DFT results

When the reaction HexSH → C6H13S* + H* (by S-H scission, opening one of the surface's Si-O bonds; HexSH = hexanethiol) on amorphous SiO2 surface bearing 4.1 OH groups per nm² (1.45 nm² cell) is calculated with r2SCAN+rVV10 (remark: one patch of a glass that a learned potential made; the slab has a lower form), the length of the new H-O bond in the product is 0.98 Å and the length of the new S-Si bond in the product is 2.12 Å. We ran ωB97M-V//ωB97X-D3(BJ) on the gas-phase dissociative ionization e⁻ + AlH2(NEt2) → AlH2 + NEt2⁺ (rearranged) + 2 e⁻ (remark: not checked against measurements) and found that its thermochemical threshold energy at 0 K is 9.15 eV. We ran transition-state theory on rev-vdW-DF2//r2SCAN+rVV10 on tetrakis(ethylmethylamido)hafnium adsorbed on a full inhibitor layer of acetylacetone (enol) (bound by Hacac → C5H7O2* + ½ H2; 2.7 per nm²) on bare W(110) surface (1.48 nm² cell) (remark: not checked against measurements; with estimated vibrations) and found that its log10 of the rate constant of molecular desorption in s⁻¹ (150 °C) is 12.9. We ran HSE06 on r2SCAN geometries on a Ga atom (bonded to 4 O at 1.79 to 1.94 Å) in non-crystalline In–Ga–Zn oxide with [In]:[Ga]:[Zn] = 4:2:3 (defect-free, quenched sample 5) (remark: such values missed their lab check; a learned potential made the glass) and found that its quadrupole coupling C_Q of ⁷¹Ga is -24.6 MHz. We ran rev-vdW-DF2 on the dissociation of adsorbed SiH2F2 into adsorbed SiHF2 and H on Ru(0001) (remark: this method missed its lab check; it probably has a faster way to split; no saddle was found on the path; a reactant or product has no intact minimum) and found that its energy of the proposed path's top relative to the gas-phase reactant is -0.19 eV. When an O atom (bonded to 2 Ga and 1 Zn; 2.99 Å from the defect) at an O vacancy (charge +2; the missing O was bonded to 1 In, 1 Ga and 1 Zn; nearest metals Zn at 2.2 Å, Ga at 3.0 Å, Zn at 3.4 Å, In at 3.4 Å and Zn at 3.4 Å) in amorphous InGaZnO4 of low density (5.24 g/cm³) is calculated with LAK on r2SCAN geometries (remark: such values missed their lab check; a learned potential made the glass; the structure isn't a minimum in HSE06; includes a lasting rearrangement of the glass), the quadrupole coupling C_Q of ¹⁷O is 5.85 MHz. When a Pca2_1 HfO2 (100) slab in vacuum (2 cation layers) (polar axis c, with 2 × (O replaced by 2 F) on each face per 25 Å² cell) is calculated with r2SCAN+rVV10 (remark: not checked against measurements; rough, as the bare film leaves this phase), the energy change from the bare film (per O replaced by 2 F, taking up HF and giving off H2O, negative if favorable) is -2.230 eV. We ran r2SCAN+rVV10 on a surface Ni atom (bonded to H and 4 Si, and to Si of the adsorbate; 0.2 Å above the adsorbate-free surface's top heavy atom) beside intact adsorbed SiH3 on bare, unpassivated NiSi(010) (space group No. 62, Pnma setting, b shortest) (coverage 0.89 per nm²) (remark: the thin slab distorts; the surface is metastable, as it has a lower form; at best metastable, as a reacted form is lower) and found that its bond length Ni-H is 1.66 Å, its shortest bond length Ni-Si is 2.26 Å, its longest bond length Ni-Si is 2.41 Å and its bond length Ni-Si (to the adsorbate) is 2.50 Å. We ran HSE06 on O on N's site next to a vacancy of Si in Si2N2O [Cmc21] (in its lowest form at each charge) (remark: not checked against measurements) and found that its relaxation volume (charge -1, Fermi level at the valence band top) is -9.6 Å³, its relaxation volume (charge -1, Fermi level at the conduction band bottom) is -18.9 Å³, its slope of the formation energy with tensile biaxial strain in the (001) plane (charge -1, Fermi level at the valence band top) is 6 meV/% and its slope of the formation energy with tensile strain under uniaxial stress along [100] (charge -1, Fermi level at the valence band top) is -39 meV/%. When a Zn atom (bonded to 4 O; 2.88 Å from the defect) at an O vacancy holding one H (charge -1; as H on metal; the missing O was bonded to 1 In, 1 Ga and 1 Zn; nearest metals Ga at 1.6 Å, In at 2.2 Å, Zn at 2.9 Å, In at 3.3 Å and In at 3.5 Å) in non-crystalline In–Ga–Zn oxide with [In]:[Ga]:[Zn] = 5:1:6 is calculated with r2SCAN (remark: not checked against measurements; a learned potential made the glass; it may ionize in a larger cell; metals trap two of the electrons, and in HSE06 such forms are almost never as stable as charge +1; without the cell's charged background, about 0.2 eV higher per unit of positive charge; with the core hole its sign may differ), the initial-state Zn 1s binding-energy shift (relative to its element's mean in the defect-free film) is 0.07 eV and the initial-state Zn 1s binding-energy shift (relative to the same atom without the defect) is -0.08 eV. We ran PBE0-D3(BJ)//ωB97X-D3(BJ) on the gas-phase dissociation GeHEt2 → GeEt2 + H (remark: not checked against measurements) and found that its bond dissociation energy at 0 K is 2.33 eV. When the gas-phase dissociative electron attachment e⁻ + FeF2(CO)4 → FeF(CO)4 + F⁻ is calculated with ωB97M-V//ωB97X-D3(BJ) (remark: not checked against measurements; the double hybrid and the other functionals disagree; a ground state's spin is unsure), the thermochemical threshold energy at 0 K is 0.17 eV. We ran LDA on GaN:As (wurtzite, 2.08% of anion sites substituted) (stress-free, Ga48N47As cell, single domain) (remark: the same calculation in r2SCAN+rVV10 missed its lab check) and found that its piezoelectric constant d33 is 2.6 pm/V, its piezoelectric constant d31 is -1.4 pm/V, its piezoelectric constant d15 is -3.2 pm/V and its piezoelectric constant d33,f of a clamped film (along c) is 1.94 pm/V. We ran ωB97M-V/SMD//B3LYP-D4 on intermediate INT1 of aqueous-phase Si–N bond scission by OH⁻ in the Si3N4 model cluster Si(NH2)2F-NH2 (3 further explicit waters, etchant at 1 mol/L, associative path; at this point: adduct) and found that its Si-N Wiberg bond order (bond to the leaving group) is 0.69, its intrinsic atomic orbital charge on the central Si is 1.79 e, its intrinsic atomic orbital charge on the leaving N is -1.00 e and its Si-O Wiberg bond order (new bond) is 0.52. We ran HSE06 on the point defect V_O in rhombohedral lanthanum aluminate [No. 167] (in its lowest form at each charge) (remark: rough, as the host's stress is far from linear; not checked against measurements) and found that its lowest principal value of the elastic dipole (positive if it expands the crystal) (charge 0) is -4.7 eV, its middle principal value of the elastic dipole (positive if it expands the crystal) (charge 0) is -0.1 eV and its highest principal value of the elastic dipole (positive if it expands the crystal) (charge 0) is 0.2 eV. When amorphous oxide of indium, gallium and zinc, metal atomic ratio 1:3:6 is calculated with r2SCAN (remark: a learned potential made the glass), the share of Zn atoms with coordination number 3 is 4 %, the share of Zn atoms with coordination number 4 is 80 %, the share of Zn atoms with coordination number 5 is 15 % and the share of Zn atoms with coordination number 6 is 1 %. We ran r2SCAN+rVV10//rev-vdW-DF2 on SiBrCH3 adsorbed on C49 TiSi2(021) with Si termination (a < c < b setting) (remark: the same calculation in rev-vdW-DF2 missed its lab check; some starts fell apart, so it may be short-lived) and found that its formation energy (against CH4(g), SiH4(g), HBr(g) and H2(g)) is -1.48 eV. We ran HSE06 (relaxed in HSE06) on an O vacancy holding two H in amorphous In-Ga-Zn oxide (In:Ga:Zn = 3:2:1) (remark: a learned potential made the glass; not checked against measurements) and found that its standard deviation over sites of the reaction energy per H of filling the vacancy from H2 gas (charge 0 when empty and 0 when filled, Fermi level at the conduction band minimum) is 0.24 eV and its standard deviation over sites of the reaction energy per H of filling the vacancy from H2 gas (charge +2 when empty and 0 when filled, Fermi level at the conduction band minimum) is 0.28 eV. We ran r2SCAN-D4/SMD//B3LYP-D4 on HF2⁻-induced Si–C bond scission in SiF3–CH3 (low-k OSG cluster model) in aqueous solution (no further explicit waters, etchant at 1 mol/L, associative path) (remark: this method missed its lab check; with so few waters the separated reactants lie too high, so the etchant seems too reactive) and found that its Gibbs energy barrier at 25 °C (largest rise from the reactants or any minimum reached first) is 98.2 kJ/mol and its log10 of the Eyring rate per bond in s⁻¹ (25 °C, 1 mol/L of etchant) is -4.4. When gaseous Rh(SiH3)(CO)4⁻ (doublet, anion of: tetracarbonyl(silyl)rhodium) is calculated with ωB97X-D3(BJ), the Rh-Si distance is 2.371 Å, the shortest Rh-C distance (center to ligand) is 1.915 Å, the longest Rh-C distance (center to ligand) is 2.229 Å, the smallest C-Rh-C angle is 90 degrees, the largest C-Rh-C angle is 120 degrees and the smallest C-Rh-Si angle is 87 degrees. We ran LAK on r2SCAN geometries on a Ga atom (bonded to 5 O; 3.66 Å from the defect) at an O vacancy holding one H (charge -1; as H on metal; the missing O was bonded to 3 Ga and 1 Zn; nearest metals Ga at 2.0 Å, Ga at 2.2 Å, Ga at 2.4 Å, Zn at 2.4 Å and Ga at 3.0 Å) in non-crystalline In–Ga–Zn oxide with [In]:[Ga]:[Zn] = 1:3:2 (remark: such values missed their lab check; a learned potential made the glass; it may ionize in a larger cell; metals trap two of the electrons, and in HSE06 such forms are almost never as stable as charge +1; includes a lasting rearrangement of the glass) and found that its quadrupole coupling C_Q of ⁷¹Ga is -9.9 MHz. When the step in which adsorbed CH3N(CH3)CHC(CH2)O and adsorbed O react to give adsorbed CH3N(CH2)CHC(CH2)O and adsorbed OH on Cu(111) is calculated with rev-vdW-DF2 (remark: this method missed its lab check), the activation barrier from the separately adsorbed reactants is 0.53 eV. When a 3-layer stack of BN in Ab Ba Ab stacking (sites lettered from the bottom, anions in capitals) is calculated with LDA (remark: not checked against measurements), the spacing between the facing atomic planes of layers 1 and 2 (from the bottom) is 3.247 Å and the spacing between the facing atomic planes of layers 2 and 3 (from the bottom) is 3.247 Å. We ran r2SCAN with HSE06 band edges on the point defect C_i in diamond cubic silicon [No. 227] (remark: a lower state may be missing; such peaks were too low in GaN) and found that its emission peak if radiative (electron capture at charge +1) is 0.56 eV.